At the MS1 level, BeGa₂N₄Si [I-42m] shows a hole effective mass (harmonic mean over directions) of 0.548 m₀.

At the DFT (LDA) level, Bi₂O₄Sr [C2/m] (under 1 GPa) (remark: doubtful) shows a hole effective mass (harmonic mean over directions) of 1.833 m₀.

According to DFT (r2SCAN), Cd2Pb3S3Se2 [Imm2] has a hole effective mass (harmonic mean over directions) of 1.717 m₀.

At the DFT-PBEsol level, GaAlBP3 [Imm2] (on the lattice of InAlBP3) shows a hole effective mass (harmonic mean over directions) of 0.260 m₀.

At the DFT (r2SCAN) level, GeSiO4 [P-421m] (+1.6% biaxial strain in the (001) plane, other dimensions held) shows a hole effective mass (harmonic mean over directions) of 1.344 m₀, a total energy per atom referenced to zero strain of 6.733 meV/atom and an average in-plane stress (tensile positive) of 8.236 GPa.

At the TASK level, C₂H₈N₄O₃ [P2₁/c] (under 0.5 GPa) (remark: doubtful) shows a hole effective mass (harmonic mean over directions) of 4.839 m₀.

According to rSCAN, BeMg₃S₂Se₂ [R3m] (biaxially strained by -1.5% in the (10-10) plane) has a hole effective mass (harmonic mean over directions) of 0.652 m₀.

At the DFT (r2SCAN) level, Mg4SnSe5 [R-3m] (+2.25% shear strain between [0001] and [11-20]) shows a hole effective mass (harmonic mean over directions) of 0.645 m₀, a total energy per atom referenced to zero strain of 1.482 meV/atom and a shear component of the stress tensor of 0.964 GPa.

At the DFT (r2SCAN) level, brownmillerite Ba₂In₂O₅ (+2% [010] uniaxial strain, lateral dimensions fixed) (remark: doubtful) shows a hole effective mass (harmonic mean over directions) of 0.763 m₀.

According to vdW-DF2, C₂H₃N [P2₁/c] (remark: doubtful) has a hole effective mass (harmonic mean over directions) of 7.542 m₀.

At the DFT (LDA) level, TiSnPtS6 [R3] (remark: doubtful: the gap is so narrow that the bands may be inverted) shows a hole effective mass (harmonic mean over directions) of 0.872 m₀.

At the PBEsol+D3 level, tetragonal CHN (under 1 GPa) (remark: doubtful) shows a hole effective mass (harmonic mean over directions) of 2.681 m₀.

At the DFT (r2SCAN) level, Bi2YInO6 [Pc] (remark: doubtful) shows a hole effective mass (harmonic mean over directions) of 2.217 m₀.

According to LAK, LiGaSTe [Cc] (remark: doubtful) has a hole effective mass (harmonic mean over directions) of 0.835 m₀.

At the DFT-PBEsol level, PbRb₂Se₂ [Ibam] shows a hole effective mass (harmonic mean over directions) of 2.346 m₀.

According to rVV10, CH₃GeNO [Pnma] (under 2 GPa) has a hole effective mass (harmonic mean over directions) of 2.558 m₀.

At the r2SCAN+rVV10 level, C₃₂H₂₂O₂ [P2₁/c] (under 2 GPa) shows a hole effective mass (harmonic mean over directions) of 0.669 m₀.

According to SCAN, BaO₆PbZr₂ [Amm2] has a hole effective mass (harmonic mean over directions) of 1.656 m₀.

According to DFT-PBEsol, CuMgRbS₂ [Cmme] (remark: doubtful) has a hole effective mass (harmonic mean over directions) of 0.910 m₀.

At the PBEsol+D3 level, K₃O₄Sb [Imm2] shows a hole effective mass (harmonic mean over directions) of 3.200 m₀.

According to DFT (LDA), B₂O₆PtSr [R-3] (-3.6% biaxial strain parallel to (0001), zero out-of-plane strain) has a hole effective mass (harmonic mean over directions) of 1.748 m₀, a total energy per atom referenced to zero strain of 37.37 meV/atom and an average in-plane stress (tensile positive) of -16.20 GPa.

According to rev-vdW-DF2, AlCl₆Y [C2] (biaxially strained by +2% in the (001) plane) (remark: doubtful) has a hole effective mass (harmonic mean over directions) of 1.585 m₀.

According to DFT-PBEsol, IPbSbSe₂ [C2/m] has a hole effective mass (harmonic mean over directions) of 0.520 m₀.

At the SCAN level, Al₂BaHfO₆ [R32] shows a hole effective mass (harmonic mean over directions) of 1.057 m₀.